First-principles data

Formula, Symmetry, System, Method, Remark, Substitution energy [eV]
Ba2F3H, "R3m, no. 160", "sulfur-for-fluorine substitution (SF) (site 3 of 3), 1/12 substitution", vdW-DF2, doubtful: it includes the strain energy of another functional's geometry, 6.21
CoCuLaSi2, "I-4m2, no. 119", "zinc-for-cobalt substitution (ZnCo), 1/5 substitution", DFT-LDA, doubtful: it includes the strain energy of another functional's geometry, -0.15
MoS8Sn2W, "Pmm2, no. 25", "aluminum-for-tin substitution (AlSn) (site 1 of 2), 1/4 substitution", optB88-vdW, doubtful: it includes the strain energy of another functional's geometry, -1.59
AlAsGaSb, "R3m, no. 160", "germanium-for-arsenic substitution (GeAs), (0001) biaxial strain ε∥ = +0.8% (ordered-cell indexing), 1 of 7 sublattice sites", rSCAN, doubtful: it includes the strain energy of another functional's geometry, 1.37
ordered Ga0.5Al0.5As, "P3m1, no. 156", "tin-for-aluminum substitution (SnAl) (site 2 of 2), 1/8 substitution", GGA-PBEsol, -, 1.44
GeSi2, P-3m1, "Ga substituting for Ge, under +1% of biaxial strain in the (0001) plane ({111} on the underlying cubic axes), 1 in 8", r²SCAN, doubtful: it includes the strain energy of another functional's geometry, 0.49
ordered Mg0.75Zn0.25O, "P2/m, no. 10", "gallium-for-zinc substitution (GaZn), 1/4 substitution", SevenNet-0 (machine-learned potential), -, 1.25
Ge2MgO6Zn, "R3, no. 146", "fluorine-for-oxygen substitution (FO) (3-fold site), 1/24 substitution", DFT-LDA, doubtful: it includes the strain energy of another functional's geometry, 1.50
Al5N6Sc, "C2/m, no. 12", "sulfur-for-nitrogen substitution (SN) (site 2 of 2), 1/18 substitution", WC, doubtful: it includes the strain energy of another functional's geometry, 4.66
zinc-blende ZnS, F-43m, "N substituting for S, 1 in 16", DFT-LDA, doubtful, 2.66
ordered AlAs0.5Sb0.5, "P-4m2, no. 115", "tin-for-antimony substitution (SnSb), 1/8 substitution", revTPSS, doubtful: it includes the strain energy of another functional's geometry, 1.36
Hf5N6Ti, "P-3m1, no. 164", "zirconium-for-hafnium substitution (ZrHf) (site 2 of 3), 1/20 substitution", r²SCAN, -, -0.09
C3Mo2W, "P-6m2, no. 187", "vanadium-for-molybdenum substitution, 1/8 substitution", GGA-PBEsol, -, 0.10
Te2W, -, "indium-for-tungsten substitution (InW) in a sheet, 1/12 substitution", PET-OMat-S (machine-learned potential), -, 1.95
ordered WS0.5Se1.5, "P3m1, no. 156", "antimony-for-selenium substitution (SbSe) (site 2 of 3), 1/12 substitution", r2SCAN+D3(BJ), -, 2.27
ordered In0.5Al0.5N, "P3m1, no. 156", "oxygen-for-nitrogen substitution (ON) (next to 3 Al and 1 In), 1/18 substitution", MACE-MPA-0+D3(BJ) (machine-learned potential), -, -2.46
ordered Ge0.4Si0.6, "P-1, no. 2", "indium-for-germanium substitution (InGe) (next to 2 Ge and 2 Si), 1/16 substitution", PET-MAD-S 1.6 (machine-learned potential), -, 0.73
Al3AsP2, "P3m1, no. 156", "antimony-for-arsenic substitution (SbAs), 1/4 substitution", PET-OMat-S (machine-learned potential), -, 1.12
C3GeSi4, "P-43m, no. 215", "antimony-for-carbon substitution (SbC), 1/12 substitution", rSCAN, doubtful: it includes the strain energy of another functional's geometry, 1.77
Si4Ta2TiW, "Pmm2, no. 25", "scandium-for-tantalum substitution (ScTa) (next to 6 Si, 2 Ta and 4 W), 1/8 substitution", PET-OMat-S (machine-learned potential), -, -0.17
TaNb4N5, P-6m2, "W substituting for Ta, 1 in 4", r²SCAN, -, 1.62
Ni4TaTi, "F-43m, no. 216", "zirconium-for-titanium substitution (ZrTi), 1/4 substitution", PET-OMat-S (machine-learned potential), -, -0.09
ClPPbSn, "R3m, no. 160", "selenium-for-phosphorus substitution (SeP), 1/7 substitution", GGA-PBE, -, -0.43
IrPt3Si4, "Pm, no. 6", "manganese-for-iridium substitution (MnIr), 1/4 substitution", GGA-PBE, -, 0.62
delta-NW, "P-6m2, no. 187", "phosphorus-for-nitrogen substitution (PN), 1/18 substitution", GGA-PBE, doubtful: it includes the strain energy of another functional's geometry, 1.05
C5HfNb2Ta2, "Cm, no. 8", "nitrogen-for-carbon substitution (NC) (next to 3 Nb and 3 Ta), 1/15 substitution", SevenNet-0 (machine-learned potential), -, -0.98
Al2Si2Sr, "P-3m1, no. 164", "zinc-for-aluminum substitution (ZnAl), 1/12 substitution", GGA-PBE, -, 0.42
GeN2OSi, "Cm, no. 8", "aluminum-for-silicon substitution (AlSi), 1/6 substitution", PET-OMat-S (machine-learned potential), -, 0.74
sinoite (N2OSi2), -, "arsenic-for-oxygen substitution (AsO), 1/6 substitution", GGA-PBEsol, -, 6.86
CdKSb, "P4/nmm, no. 129", "sulfur-for-antimony substitution (SSb), 1/8 substitution", TPSS, doubtful: it includes the strain energy of another functional's geometry, -0.44
ordered Ta0.75Nb0.25C, "Cmmm, no. 65", "phosphorus-for-carbon substitution (PC) (next to 1 Nb and 5 Ta), 1/16 substitution", rSCAN, doubtful: it includes the strain energy of another functional's geometry, 1.85
HfTiB4, P6/mmm, "Ag substituting for Ti, 1 in 4", LAK, doubtful: it includes the strain energy of another functional's geometry, 6.72